Computed values

* cubic PtCu [Pm-3m, no. 221]: PBEsol (remark: doubtful: the average over energy may be far from the value at the Fermi level itself, and can even change the other way) density of states within about 0.4 eV of the Fermi level 1.165 states/eV per atom
* Zr3Ti3Ge2Si [P31m], neutral Ti vacancy, 27-atom cell: PBEsol density of states within about 0.4 eV of the Fermi level 0.864 states/eV per atom
* CoSn2 [I4/mcm]: PBEsol density of states within about 0.4 eV of the Fermi level 0.559 states/eV per atom
* trigonal TaSn2PtSe8 [P3m1, no. 156], Ga_Sn center (site 2 of 2), dopant: Ga, 25%: rVV10 density of states within about 0.4 eV of the Fermi level 0.387 states/eV per atom
* orthorhombic WMoSiGe3 [Amm2, no. 38], neutral Si_W center, 36 atoms/cell: BEEF-vdW density of states within about 0.4 eV of the Fermi level 0.308 states/eV per atom
* trigonal InBi4Se7 [P-3m1, no. 164], neutral V_Se center (site 3 of 4), 36 atoms/cell: r2SCAN+D3(BJ) density of states within about 0.4 eV of the Fermi level 0.282 states/eV per atom
* monoclinic Sc4AsSbBi2 [P2/m, no. 10]: PBEsol density of states within about 0.4 eV of the Fermi level 0.265 states/eV per atom
* Zr4InC2Se [P-6m2], neutral In-on-Se antisite, 32-atom cell: HSE06 density of states within about 0.4 eV of the Fermi level 0.227 states/eV per atom
* monoclinic Ti2Nb2CN3 [C2/m, no. 12]: vdW-DF2 density of states within about 0.4 eV of the Fermi level 0.361 states/eV per atom
* SnAsTe3, P substituting for As in a sheet, 1 in 7: LDA (remark: doubtful: the cells may differ in a second way, such as a distortion that only some of them made, so their differences needn't come from the stated change) density of states within about 0.4 eV of the Fermi level 0.431 states/eV per atom
* Ca2MgAu4Ga3 [P-4m2]: LDA density of states within about 0.4 eV of the Fermi level 0.457 states/eV per atom
* orthorhombic NiBi [Cmcm, no. 63]: PBEsol density of states within about 0.4 eV of the Fermi level 0.632 states/eV per atom
* hexagonal Mg6ZnIn2 [P-62m, no. 189]: OFR2 density of states within about 0.4 eV of the Fermi level 0.391 states/eV per atom
* trigonal ZrTiNb2N4 [P3m1, no. 156], P_N center (next to 3 Nb and 3 Ti), substitution level 1/16: vdW-DF3-opt1 density of states within about 0.4 eV of the Fermi level 0.353 states/eV per atom
* hexagonal Sr2NiCuSb2 [P-6m2, no. 187], neutral V_Sb center (next to 3 Cu), 24 atoms/cell: HSE12s (remark: doubtful) density of states within about 0.4 eV of the Fermi level 0.191 states/eV per atom
* LaAu4ZnAl2 [R-3m]: PBEsol density of states within about 0.4 eV of the Fermi level 0.394 states/eV per atom
* cubic HfFe4Pt [F-43m, no. 216], vanadium on the Hf site, substitution level 1/4: rVV10 (remark: doubtful) density of states within about 0.4 eV of the Fermi level 0.995 states/eV per atom, spin polarisation near the Fermi level -13.67 %, net spin moment of the cell 27.9 μB, largest spin moment on one atom 1.892 μB
* hexagonal Ti5Ge3O [P63/mcm, no. 193], neutral V_O center, 36 atoms/cell: r2SCAN density of states within about 0.4 eV of the Fermi level 0.557 states/eV per atom
* hexagonal Nb3Se4 [P63/m, no. 176], Rh_Nb center, dopant: Rh, 8.33%: PBEsol density of states within about 0.4 eV of the Fermi level 0.437 states/eV per atom
* Mg4CuGa [C2/c]: r2SCAN+SOC density of states within about 0.4 eV of the Fermi level 0.366 states/eV per atom
* Y2Sn3Sb [I41/amd], Al substituting for Sn (12-fold site), 1 in 12: r2SCAN density of states within about 0.4 eV of the Fermi level 0.371 states/eV per atom
* tetragonal In4Ga3AlSe8 [P-42m, no. 111], Hg_In center, substitution level 1/8: HISS density of states within about 0.4 eV of the Fermi level 0.148 states/eV per atom
* Hf3Se [I-4]: PBEsol density of states within about 0.4 eV of the Fermi level 0.679 states/eV per atom
* cubic LaSc2O4 [Fd-3m, no. 227], neutral O_i center, 56 atoms/cell: r2SCAN (remark: doubtful: the average over energy may be far from the value at the Fermi level itself, and can even change the other way) density of states within about 0.4 eV of the Fermi level 0.187 states/eV per atom
* Nb12PtSn3 [Pmmm], neutral Nb vacancy (site 1 of 5), 32-atom cell: r2SCAN+SOC density of states within about 0.4 eV of the Fermi level 0.895 states/eV per atom
* hexagonal TaSnSe2 [P63/mmc, no. 194], neutral V_Ta center, 32 atoms/cell: PBEsol density of states within about 0.4 eV of the Fermi level 0.462 states/eV per atom
* trigonal ZrNb2WN4 [P3m1, no. 156]: PBEsol density of states within about 0.4 eV of the Fermi level 0.317 states/eV per atom
* orthorhombic W2RuCuAl4 [Pmm2, no. 25]: HISS density of states within about 0.4 eV of the Fermi level 0.321 states/eV per atom
* orthorhombic Zr3SiO [Cmcm, no. 63], Pb_Zr center (site 2 of 2), dopant: Pb, 16.7%: TM density of states within about 0.4 eV of the Fermi level 0.540 states/eV per atom
* trigonal Hf2TaSe3Te3 [P3m1, no. 156]: vdW-DF3-opt2 density of states within about 0.4 eV of the Fermi level 0.375 states/eV per atom
* tetragonal La2Ni4GeSi3 [P-4m2, no. 115], neutral Ge_Si center (4-fold site), 30 atoms/cell: r2SCAN density of states within about 0.4 eV of the Fermi level 0.601 states/eV per atom
* tetragonal Ru3RhAl4 [P4/mmm, no. 123]: WC (remark: doubtful) density of states within about 0.4 eV of the Fermi level 0.581 states/eV per atom